α-quartz SiO2 (space group No. 154), iron interstitial defect, charge +2, spin 2, about C1 symmetry, nucleus: Si with 4 O at 1.60 to 1.68 Å, 3.6 Å from the atom with the most spin; r²SCAN on HSE06 geometries; integrated spin magnetization in the atom's Voronoi volume 0.003 electrons
low-density a-InGaZnO4 model with ρ = 5.53 g·cm⁻³, O atom (neighbours Ga at 1.86 Å (which has 4 O), Ga at 1.88 Å (4 O), In at 2.13 Å (5 O)), defect-free, quenched sample 4, 1 eV broadening, energy scale calibrated to ZnO's measured peak; LAK with a full core hole on r²SCAN geometries (remark: not checked against measurements; a learned potential made the glass); σ_abs at the only O K-edge peak 1.28 Mb
EtOH adsorbed on bare monoclinic HfO2(-111), coverage 0.76 per nm², intact; HSE06-D3//r²SCAN+rVV10; adsorption energy (negative if bound) -1.58 eV
bare Ru(0001) surface, reaction Ta(NMe2)5 → C10H29N5Ta* + H* (by C-H scission; Ta(NMe2)5 = pentakis(dimethylamido)tantalum) at a full inhibitor layer of aniline (bound by aniline → C6H6N* + ½ H2; 1.9 per nm²), 1.57 nm² cell; r²SCAN+rVV10 (remark: not checked against measurements); transition-state energy relative to the separated reactants -0.38 eV; reaction barrier from the adsorbed state 0.77 eV; ΔE_TS = E_TS(with inhibitor) − E_TS(without inhibitor), best site on each surface 1.77 eV